DFT results

Formula; Space group; Case; experiment; Functional; Remark; Result
tetragonal LaIrAs; I4_1md; +2% (100) biaxial strain; unstrained LaIrAs (I41md): band gap 0 eV (a metal, no gap); DFT-HSE06; -; calculated band gap 0.00 eV
tetragonal Ba2ZrTiN4; P4mm; +2.4% (001) biaxial strain; -; MACE-MPA-0 (machine-learned potential); -; volume 18.1 Å³ per atom
Rb2ZrCl2Br4; C2/m; -1% uniaxial strain along [010]; -; DFT-PBEsol; -; "energy relative to the unstrained cell 0.245 meV/atom; uniaxial stress, positive in tension -0.255 GPa"
Pd2PtAl3; P4/mmm; -; -; DFT-HSE06; -; bulk modulus 176 GPa
orthorhombic Ir2Pt; Immm; cell parameters taken from Ir2Ni; -; SevenNet-l3i5 (machine-learned potential); -; lowest optical phonon at the zone centre (negative if imaginary) 131.2 cm⁻¹
trigonal MgCd2Se3; P3m1; -; -; PET-OMAD-S (machine-learned potential); -; "mean lattice thermal conductivity at 300 K 4.631 W/(m K); lattice thermal conductivity across the c axis at 300 K 4.983 W/(m K); lattice thermal conductivity along the c axis at 300 K 3.926 W/(m K); mean lattice thermal conductivity at 300 K with a single isotope of each element 4.742 W/(m K)"
r-boron nitride; -; uniaxial strain ε = -1% along [11-20]; -; DFT (LDA); -; "energy relative to the unstrained cell 2.434 meV/atom; uniaxial stress, positive in tension -8.887 GPa"
hexagonal barium zinc oxysulfide; P6_3mc; -; -; PBEsol+U; -; static dielectric constant 11.8
triclinic H2InI2Br3; P1; -; -; rVV10; doubtful; hole mass (harmonic mean over directions) 0.914 m_e
Pt4S2Se5Te; P3m1; +1% biaxial strain in the (0001) plane; -; HSE06+D3(BJ); doubtful: it relaxed to a cell whose proportions differ from the given one's by over 8%; "density of states within about 0.4 eV of the Fermi level 0.207 states/eV per atom; energy relative to the unstrained cell 2.484 meV/atom; mean in-plane stress, positive in tension 2.150 GPa"
hexagonal NdHI2; P6_3/mmc; sheared by +1.5% between the [11-20] and [0001] axes; -; MS-PBEl; -; magnetic moment 0.75 μB per atom
monoclinic Rb2NaInCl4; P2/m; cell parameters taken from Rb2NaInBr4; -; DFT-r2SCAN; -; "lowest optical phonon at the zone centre (negative if imaginary) -50.39 cm⁻¹; mean electronic relative permittivity 2.590; long-wavelength refractive index (mean over directions) 1.609"